DFT results

1. cubic Ga1 Sc2 Zn1 in Fm-3m: HSE lowest optical phonon frequency at Γ (imaginary shown as negative) 156.2 1/cm
2. rhombohedral Al1 B4 N4 P1 in R3m, under +3.6% shear between [11-20] and [1-100]: PET-OMat-S (machine-learned potential) lowest optical phonon frequency at Γ (imaginary shown as negative) 150.7 1/cm
3. monoclinic Ba1 Ca1 Ni1 in P2_1/m, [100] axis strained uniaxially by -2%: GAM lowest optical phonon frequency at Γ (imaginary shown as negative) 54.36 1/cm
4. tetragonal C2 Cr1 Mo1 V1 W1 in P4mm: GGA-PBEsol lowest optical phonon frequency at Γ (imaginary shown as negative) 124.6 1/cm
5. HSbS2 in C2/m, +2.4% biaxial strain in the (010) plane, other dimensions held: BEEF-vdW lowest optical phonon frequency at Γ (imaginary shown as negative) -48.68 1/cm
6. hexagonal Co3 Mo2 Pt1 in P-6m2: MACE-MPA-0 (machine-learned potential) lowest optical phonon frequency at Γ (imaginary shown as negative) 48.69 1/cm
7. rhombohedral S1 Sn4 Te3 in R-3m: DFT-LDA lowest optical phonon frequency at Γ (imaginary shown as negative) -45.97 1/cm
8. tetragonal C4 Nb1 Ti2 W1 in P4mm: PET-MAD-S 1.6 (machine-learned potential) lowest optical phonon frequency at Γ (imaginary shown as negative) 93.82 1/cm
9. monoclinic Pd3 S3 Se2 Te1 in Cm: r2SCAN+D3(BJ) lowest optical phonon frequency at Γ (imaginary shown as negative) 83.06 1/cm
10. rhombohedral Cr1 Mo4 in R-3m: GGA-PBEsol lowest optical phonon frequency at Γ (imaginary shown as negative) 200.3 1/cm
11. rhombohedral In2 N5 Sc2 Y1 in R-3m: GGA-PBEsol lowest optical phonon frequency at Γ (imaginary shown as negative) 81.56 1/cm, ε_∞ (isotropic average) 9.254, average κ_L at 300 K 8.592 W/m·K, lattice contribution to the thermal conductivity normal to the c axis at 300 K 9.970 W/m·K, c-axis lattice thermal conductivity at 300 K 5.835 W/m·K, Tr(κ_L)/3 at 300 K with zero isotopic mass variance 8.599 W/m·K
12. rhombohedral Al4 Co1 Ru2 in R-3m: PET-OMat-S (machine-learned potential) lowest optical phonon frequency at Γ (imaginary shown as negative) 98.09 1/cm
13. tetragonal Hf1 In1 Se1 in P4/nmm: MACE-MPA-0 (machine-learned potential) lowest optical phonon frequency at Γ (imaginary shown as negative) 47.75 1/cm
14. Hg4STe3 in R3m: PET-OMat-S (machine-learned potential) lowest optical phonon frequency at Γ (imaginary shown as negative) 17.74 1/cm
15. monoclinic C5 Ta6 in C2/m, (001) plane strained biaxially by +2%: GGA-PBEsol lowest optical phonon frequency at Γ (imaginary shown as negative) 115.2 1/cm
16. CuAl2-type Ta2Ni, (100) plane strained biaxially by +1%: r²SCAN lowest optical phonon frequency at Γ (imaginary shown as negative) 80.02 1/cm